First-principles data

DFT (LDA) run on intermetallic IrRh6Zn in P4/mmm, tetragonal finished: density of states within about 0.4 eV of the Fermi level = 1.091 states/eV per atom
hybrid DFT (HSE06) run on intermetallic Ti5Sn3 in P6_3/mcm, hexagonal, yttrium dopant on a tin site (Y_Sn), 1-in-12 replacement finished: density of states within about 0.4 eV of the Fermi level = 0.579 states/eV per atom
DFT (LDA) run on IrNiSi in F-43m finished: density of states within about 0.4 eV of the Fermi level = 0.417 states/eV per atom
hybrid DFT (HSE06) run on Cu3SbS4 in P-43m, cubic, arsenic dopant on a sulfur site (As_S), with 25% arsenic finished: density of states within about 0.4 eV of the Fermi level = 0.337 states/eV per atom
revTPSS run on Ru2Si (ruthenium silicide) in Pnma, orthorhombic, silver dopant on a silicon site (Ag_Si), 1-in-8 replacement finished: density of states within about 0.4 eV of the Fermi level = 0.899 states/eV per atom
HISS run on In3Se2 (indium selenide) in Fdd2, orthorhombic, neutral indium-on-selenium antisite defect (In_Se), simulation box of 30 atoms finished: density of states within about 0.4 eV of the Fermi level = 0.216 states/eV per atom
optB88-vdW run on Ca2HfTaN4 (calcium hafnium tantalum nitride) in P2/m, monoclinic, oxygen dopant on a nitrogen site (O_N) (next to 3 Ca, 2 Hf and 1 Ta), 1-in-16 replacement finished: density of states within about 0.4 eV of the Fermi level = 0.222 states/eV per atom
r2SCAN+SOC run on Ca2Zn4Ga3Si (calcium zinc gallium silicide) in P-4m2, tetragonal finished: density of states within about 0.4 eV of the Fermi level = 0.286 states/eV per atom
DFT (r2SCAN) run on FeCoNi4S8 in I-4m2, neutral S-on-Ni antisite, 28-atom cell finished: density of states within about 0.4 eV of the Fermi level = 0.543 states/eV per atom
LDA (VWN) run on Cu3AsSe4 in P-43m, cubic finished: density of states within about 0.4 eV of the Fermi level = 0.479 states/eV per atom
DFT (PBEsol) run on Nb3Ru5B2 (niobium ruthenium boride) in P4/mbm, tetragonal, neutral oxygen at an interstitial site (O_i), simulation box of 40 atoms finished: density of states within about 0.4 eV of the Fermi level = 0.336 states/eV per atom
DFT (PBEsol) run on intermetallic MgMnPd14 in P4/mmm, tetragonal, neutral palladium vacancy (V_Pd) (site 5 of 5), simulation box of 32 atoms finished: density of states within about 0.4 eV of the Fermi level = 1.238 states/eV per atom, spin polarisation near the Fermi level = 4.59 %, largest spin moment on one atom = 3.960 μB